First-principles data

| compound | space group | case | functional | DOS near EF (about ±0.2 eV) [states/eV per atom] |
|---|---|---|---|---|
| Ta₆Nb (100) | C2/m, monoclinic | slab thickness = 10.3 Å | HSE03 | 1.086 |
| La2BiTe | I41/amd | (101) surface, 11.6 Å film | optPBE-vdW | 0.510 |
| Hf₂RhAu₃ (110) | P4mm, tetragonal | slab thickness = 7.4 Å | r²SCAN+SOC | 0.558 |
| Hf2ZrC3 | I4/mmm | (110) surface, 6.9 Å film | r²SCAN+SOC | 0.143 |
| Mo2ReSSe5 | Cm | sheet, 2 layers | optB88-vdW | 0.585 |
| MgZrPdAg (110) | F4̄3m, cubic | slab thickness = 9.3 Å | r²SCAN+SOC | 0.617 |
| Ti2Se | C2/m | (100) surface, 6.9 Å film | mBEEF | 1.193 |
| Mg₃Pd₃Ga₂ (001) | Cmcm, orthorhombic | slab thickness = 13.1 Å | r2SCAN | 0.333 |